{"formula": "Ni2Al3", "sg": "P-3m1", "case": "free-standing 0.8 nm thick (11-20) film, 4 atomic layers", "xc": "DFT (r2SCAN)", "remark": "not checked against measurements", "energy ΔE above the bulk crystalline phase (T = 0 K) [eV/atom]": 0.393, "surface excess energy based on nominal area at 0 K [J m⁻²]": 1.87}
{"formula": "Al3Hf", "sg": "I4/mmm", "case": "free-standing 0.66 nm thick (001) film, D022 structure, 3 atomic layers, both faces Al-terminated", "xc": "RPBE on rescaled r²SCAN geometries", "remark": "not checked against measurements", "energy ΔE above the bulk crystal at T = 0 K with Al metal as the reservoir for atoms in excess of stoichiometry [eV/atom]": 0.364, "E_excess/A_nominal at 0 K (surplus atoms vs. metallic Al) [J m⁻²]": 1.11}
{"formula": "orthorhombic ZrSi2", "sg": "Cmcm, No. 63", "case": "freestanding NW (wire axis ∥ [001], D = 0.93 nm), 15 atoms per unit cell, composition Zr5Si10", "xc": "PBEsol on rescaled r²SCAN geometries", "remark": "not checked against measurements; partly reconstructed from the ideal cut", "energy ΔE above the bulk crystalline phase (T = 0 K) [eV/atom]": 0.951, "surface excess energy based on nominal area at 0 K [J m⁻²]": 2.16}
{"formula": "cubic TaC", "sg": "Fm-3m, No. 225", "case": "isolated 1.74 nm thick (110) slab, 11-atomic-layer-thick film", "xc": "DFT (r2SCAN)", "remark": "not checked against measurements", "energy ΔE above the bulk crystalline phase (T = 0 K) [eV/atom]": 0.272, "surface excess energy based on nominal area at 0 K [J m⁻²]": 3.39}
{"formula": "hexagonal Re", "sg": "P63/mmc, No. 194", "case": "isolated 0.42 nm thick (10-11) slab, slab of 4 atomic layers cleaved to leave Re 0.35 Å above the underlying plane on each face", "xc": "PBEsol on rescaled r²SCAN geometries", "remark": "not checked against measurements", "energy ΔE above the bulk crystalline phase (T = 0 K) [eV/atom]": 1.585, "surface excess energy based on nominal area at 0 K [J m⁻²]": 3.66}
{"formula": "PdSi", "sg": "Pnma", "case": "free-standing 0.86 nm thick (010) film, 5 atomic layers", "xc": "DFT (r2SCAN)", "remark": "not checked against measurements", "energy ΔE above the bulk crystalline phase (T = 0 K) [eV/atom]": 0.312, "surface excess energy based on nominal area at 0 K [J m⁻²]": 1.46}
{"formula": "cubic ScAl", "sg": "Pm-3m, No. 221", "case": "isolated 1.07 nm thick (111) slab, 11 atomic planes, top and bottom surfaces terminated by aluminum", "xc": "DFT (r2SCAN)", "remark": "not checked against measurements", "energy ΔE above the bulk crystal at T = 0 K with Al metal as the reservoir for atoms in excess of stoichiometry [eV/atom]": 0.353, "E_excess/A_nominal at 0 K (surplus atoms vs. metallic Al) [J m⁻²]": 1.58}
{"formula": "hexagonal TaSi2", "sg": "P6222, No. 180", "case": "freestanding NW (wire axis ∥ [0001], D = 0.87 nm), 27 atoms per unit cell, composition Ta9Si18", "xc": "DFT (r2SCAN)", "remark": "not checked against measurements; partly reconstructed from the ideal cut; magnetic here, unlike the bulk, perhaps spuriously", "energy ΔE above the bulk crystalline phase (T = 0 K) [eV/atom]": 0.944, "surface excess energy based on nominal area at 0 K [J m⁻²]": 2.28}
{"formula": "tetragonal Ru2Al3", "sg": "I4/mmm, No. 139", "case": "isolated 1.31 nm thick (110) slab, 6-atomic-layer-thick film", "xc": "RPBE on rescaled r²SCAN geometries", "remark": "not checked against measurements", "energy ΔE above the bulk crystalline phase (T = 0 K) [eV/atom]": 0.248, "surface excess energy based on nominal area at 0 K [J m⁻²]": 1.87}
{"formula": "Pd2Al3", "sg": "P-3m1", "case": "free-standing 1.2 nm diameter [2-1-10] nanowire, 30 atoms per repeat, as Al18Pd12", "xc": "PBEsol on rescaled r²SCAN geometries", "remark": "not checked against measurements", "energy ΔE above the bulk crystalline phase (T = 0 K) [eV/atom]": 0.629, "surface excess energy based on nominal area at 0 K [J m⁻²]": 1.91}
{"formula": "HfN", "sg": "Fm-3m", "case": "free-standing 0.65 nm thick (111) film, 5 atomic layers, both faces Hf-terminated", "xc": "DFT (r2SCAN)", "remark": "not checked against measurements; magnetic here, unlike the bulk, perhaps spuriously", "energy ΔE above the bulk crystal at T = 0 K with Hf metal as the reservoir for atoms in excess of stoichiometry [eV/atom]": 0.467, "E_excess/A_nominal at 0 K (surplus atoms vs. metallic Hf) [J m⁻²]": 2.13}
{"formula": "Pt2Si", "sg": "I4/mmm", "case": "free-standing 1.22 nm thick (112) film, 6 atomic layers", "xc": "PBEsol on rescaled r²SCAN geometries", "remark": "not checked against measurements", "energy ΔE above the bulk crystalline phase (T = 0 K) [eV/atom]": 0.256, "surface excess energy based on nominal area at 0 K [J m⁻²]": 1.63}
{"formula": "orthorhombic TiSi2", "sg": "Cmcm, No. 63", "case": "freestanding NW (wire axis ∥ [100], D = 1.47 nm), 42 atoms per unit cell, composition Ti14Si28", "xc": "DFT (r2SCAN)", "remark": "not checked against measurements; magnetic here, unlike the bulk, perhaps spuriously", "energy ΔE above the bulk crystalline phase (T = 0 K) [eV/atom]": 0.474, "surface excess energy based on nominal area at 0 K [J m⁻²]": 1.96}
{"formula": "cubic AuAl2", "sg": "Fm-3m, No. 225", "case": "isolated 0.42 nm thick (110) slab, 2-atomic-layer-thick film", "xc": "RPBE on rescaled r²SCAN geometries", "remark": "not checked against measurements", "energy ΔE above the bulk crystalline phase (T = 0 K) [eV/atom]": 0.521, "surface excess energy based on nominal area at 0 K [J m⁻²]": 0.95}
{"formula": "cubic OsAl", "sg": "Pm-3m, No. 221", "case": "isolated 0.42 nm thick (110) slab, 2-atomic-layer-thick film", "xc": "RPBE on rescaled r²SCAN geometries", "remark": "not checked against measurements", "energy ΔE above the bulk crystalline phase (T = 0 K) [eV/atom]": 0.927, "surface excess energy based on nominal area at 0 K [J m⁻²]": 2.28}
{"formula": "TiSi", "sg": "Pnma", "case": "free-standing 1.02 nm diameter [010] nanowire, 20 atoms per repeat, as Ti10Si10", "xc": "RPBE on rescaled r²SCAN geometries", "remark": "not checked against measurements", "energy ΔE above the bulk crystalline phase (T = 0 K) [eV/atom]": 0.791, "surface excess energy based on nominal area at 0 K [J m⁻²]": 2.14}
{"formula": "cubic Nb3Al", "sg": "Pm-3n, No. 223", "case": "freestanding NW (wire axis ∥ [111], D = 0.77 nm), 24 atoms per unit cell, composition Al6Nb18", "xc": "DFT (r2SCAN)", "remark": "not checked against measurements; magnetic here, unlike the bulk, perhaps spuriously", "energy ΔE above the bulk crystalline phase (T = 0 K) [eV/atom]": 1.300, "surface excess energy based on nominal area at 0 K [J m⁻²]": 2.28}
{"formula": "tetragonal Mo2N", "sg": "I41/amd, No. 141", "case": "freestanding NW (wire axis ∥ [110], D = 0.48 nm), 9 atoms per unit cell, composition Mo6N3", "xc": "RPBE on rescaled r²SCAN geometries", "remark": "not checked against measurements; partly reconstructed from the ideal cut", "energy ΔE above the bulk crystalline phase (T = 0 K) [eV/atom]": 1.271, "surface excess energy based on nominal area at 0 K [J m⁻²]": 2.00}
{"formula": "Al3Zr", "sg": "I4/mmm", "case": "free-standing 2 nm thick (101) film, D023 structure, 41 atomic layers, both faces Al-terminated and cut 0.49 Å above the next Al layer", "xc": "PBEsol on rescaled r²SCAN geometries", "remark": "not checked against measurements", "energy ΔE above the bulk crystal at T = 0 K with Al metal as the reservoir for atoms in excess of stoichiometry [eV/atom]": 0.208, "E_excess/A_nominal at 0 K (surplus atoms vs. metallic Al) [J m⁻²]": 1.95}
{"formula": "Au", "sg": "Fm-3m", "case": "free-standing 2.05 nm diameter [110] nanowire, 55 atoms per repeat", "xc": "DFT (r2SCAN)", "remark": "not checked against measurements", "energy ΔE above the bulk crystalline phase (T = 0 K) [eV/atom]": 0.209, "surface excess energy based on nominal area at 0 K [J m⁻²]": 0.98}
{"formula": "cubic Mo3Si", "sg": "Pm-3n, No. 223", "case": "isolated 1.41 nm thick (100) slab, 11-layer slab, Mo/Si-terminated on both sides", "xc": "PBEsol on rescaled r²SCAN geometries", "remark": "not checked against measurements", "excess energy with respect to bulk at 0 K with diamond-cubic silicon as the reference for surplus atoms [eV/atom]": 0.324, "nominal-area surface energy γ (0 K, excess atoms at the chemical potential of bulk Si in the diamond structure) [J m⁻²]": 2.53}
{"formula": "orthorhombic HfSi2", "sg": "Cmcm, No. 63", "case": "isolated 0.55 nm thick (001) slab, 3-atomic-layer-thick film", "xc": "RPBE on rescaled r²SCAN geometries", "remark": "not checked against measurements", "energy ΔE above the bulk crystalline phase (T = 0 K) [eV/atom]": 0.560, "surface excess energy based on nominal area at 0 K [J m⁻²]": 1.48}
{"formula": "orthorhombic PtSi", "sg": "Pnma, No. 62", "case": "freestanding NW (wire axis ∥ [100], D = 0.98 nm), 28 atoms per unit cell, composition Pt14Si14", "xc": "RPBE on rescaled r²SCAN geometries", "remark": "not checked against measurements; partly reconstructed from the ideal cut", "energy ΔE above the bulk crystalline phase (T = 0 K) [eV/atom]": 0.435, "surface excess energy based on nominal area at 0 K [J m⁻²]": 1.10}
{"formula": "hexagonal Ti", "sg": "P63/mmc, No. 194", "case": "isolated 1.11 nm thick (10-11) slab, slab of 10 atomic layers cleaved to leave Ti 0.37 Å above the underlying plane on each face", "xc": "RPBE on rescaled r²SCAN geometries", "remark": "not checked against measurements", "energy ΔE above the bulk crystalline phase (T = 0 K) [eV/atom]": 0.350, "surface excess energy based on nominal area at 0 K [J m⁻²]": 1.77}